Within optB88-vdW, GaAlInP$_{2}$As (C2) (remark: doubtful: it includes the strain energy of another functional's geometry) is found to have an energy of mixing from InAl2P2As and InGa2P2As in the Imm2 structure of 1.708 meV/atom.

In2AlGa3P4As2 (C2) was studied in optB88-vdW (remark: doubtful: it includes the strain energy of another functional's geometry), where its energy of mixing from InAl2P2As and InGa2P2As in the Imm2 structure equals -2.150 meV/atom.